Computed values

compound & system & functional & remark & reaction threshold energy from thermochemistry at 0 K [eV] \\
\hline
the gas-phase dissociative electron attachment e⁻ + ZnEt(nBu) → ZnEt⁻ + nBu & - & B2GP-PLYP-D3(BJ)//ωB97X-D3(BJ) & not checked against measurements & 2.09 \\
gas-phase dissociative ionization e⁻ + InCl(OtBu) → InCl + OtBu⁺ (rearranged) + 2 e⁻ & - & r2SCAN-D4//ωB97X-D3(BJ) & not checked against measurements & 7.17 \\
electron-impact ion-pair formation from gas-phase AlH(CF$_3$) giving Al(CF$_3$)⁺ and H⁻ & - & CCSD(T)//ωB97X-D3(BJ) & not checked against measurements & 9.91 \\
gas-phase EI fragmentation pathway Bi(SiH$_3$)$_2$ + e⁻ → [Bi(SiH$_3$)]⁺ + SiH$_3$ + 2e⁻ & - & r2SCAN-D4//ωB97X-D3(BJ) & not checked against measurements & 9.59 \\
the gas-phase dissociative ionization e⁻ + TaO(OH)3 → Ta(OH)3 + O⁺ + 2 e⁻ & - & r2SCAN-D4//ωB97X-D3(BJ) & not checked against measurements & 22.06 \\
dissociative (e,2e) ionization of gas-phase CH$_2$(SiCl$_3$)$_2$ to SiCl$_3$⁺ and neutral SiCl$_3$CH$_2$ & parent molecule: bis(trichlorosilyl)methane & PBE0-D3(BJ)//ωB97X-D3(BJ) & not checked against measurements & 11.76 \\
reaction WH$_2$Cl$_2$(g) + e⁻ → WH$_2$Cl⁻(g) + Cl(g) & - & B2GP-PLYP-D3(BJ)//ωB97X-D3(BJ) & not checked against measurements & 3.05 \\
the gas-phase dissociative electron attachment e⁻ + CHFBrI → CHBrI⁻ + F & - & PBE0-D3(BJ)//ωB97X-D3(BJ) & not checked against measurements & 2.73 \\
gas-phase dissociative electron attachment e⁻ + Co(acac)3 → Co(acac)2⁻ + acac & acac: acetylacetonato & PBE0-D3(BJ)//ωB97X-D3(BJ) & not checked against measurements; a ground state's spin is unsure & 1.46 \\
gas-phase dissociative electron attachment e⁻ + ZnH(NHtBu) → Zn(NHtBu) + H⁻ & - & r2SCAN-D4//ωB97X-D3(BJ) & not checked against measurements & 2.72 \\
electron-impact ion-pair formation from gas-phase WHCl$_4$ giving WCl$_4$⁺ and H⁻ & - & PBE0-D3(BJ)//ωB97X-D3(BJ) & not checked against measurements & 9.34 \\
fragmentation of a free MgO molecule into atomic magnesium and the O⁻ anion upon electron capture & - & PBE0-D3(BJ)//ωB97X-D3(BJ) & not checked against measurements & 0.93 \\
gas-phase electron-impact dissociative ionization OsI4 + e⁻ → I⁺ + OsI3 + 2e⁻ & - & r2SCAN-D4//ωB97X-D3(BJ) & not checked against measurements; includes a large, rough spin-orbit shift & 12.69 \\
the gas-phase dissociative ionization e⁻ + YH2(OH) → YH(OH) + H⁺ + 2 e⁻ & - & r2SCAN-D4//ωB97X-D3(BJ) & not checked against measurements & 16.49 \\
gas-phase EI fragmentation pathway GaH(NH$_3$) + e⁻ → [GaH]⁺ + NH$_3$ + 2e⁻ & - & PBE0-D3(BJ)//ωB97X-D3(BJ) & not checked against measurements & 8.79 \\
the gas-phase dissociative ionization e⁻ + B(OH)2 → B(OH) + OH⁺ + 2 e⁻ & - & r2SCAN-D4//ωB97X-D3(BJ) & not checked against measurements & 17.47 \\
gas-phase ion-pair formation e⁻ + NMe2Pr → nPr⁺ (rearranged) + NMe2⁻ + e⁻ & parent molecule: N,N-dimethylpropylamine & CCSD(T)//ωB97X-D3(BJ) & not checked against measurements & 10.10 \\
the gas-phase dissociative electron attachment e⁻ + Cu(acac)(PH3) → Cu(PH3) + acac⁻ & acac: acetylacetonato & r2SCAN-D4//ωB97X-D3(BJ) & not checked against measurements & 1.67 \\
gas-phase dissociative electron attachment e⁻ + ZnMe(hmds) → Zn(hmds) + CH3⁻ & hmds: bis(trimethylsilyl)amido & r2SCAN-D4//ωB97X-D3(BJ) & not checked against measurements & 3.20 \\
appearance of Cl⁺ from gaseous SiCl(SH) under electron impact (co-products: Si(SH) + 2 e⁻) & - & B2GP-PLYP-D3(BJ)//ωB97X-D3(BJ) & not checked against measurements & 17.17 \\
electron-impact ion-pair formation from gas-phase GaF$_2$ giving GaF⁺ and F⁻ & - & CCSD(T)//ωB97X-D3(BJ) & not checked against measurements & 10.17 \\
gas-phase ion-pair formation e⁻ + SiMe2F(NHSiMe3) → SiMeF(NHSiMe3)⁺ + CH3⁻ + e⁻ & - & PBE0-D3(BJ)//ωB97X-D3(BJ) & not checked against measurements & 10.03 \\
gas-phase dissociative electron attachment e⁻ + nPrCOOH → nPr⁻ + HOCO & parent molecule: butyric acid & PBE0-D3(BJ)//ωB97X-D3(BJ) & not checked against measurements & 4.09 \\
the gas-phase ion-pair formation e⁻ + Nb(O)Me2 → Nb(O)Me⁺ + CH3⁻ + e⁻ & - & ωB97M-V//ωB97X-D3(BJ) & not checked against measurements & 10.18 \\